DFT results

When the AgPt2Mg6(10-11) surface (space group P-3m1) (10.8 Å thick film) is calculated with HSE06 hybrid DFT, the calculated band-gap energy is 0.0 eV.
When the (111) surface of L12 Fe3Ni (space group Pm-3m) (6.0 Å film) is calculated with GGA-PBEsol, the magnetization M is 2.1 μB per atom.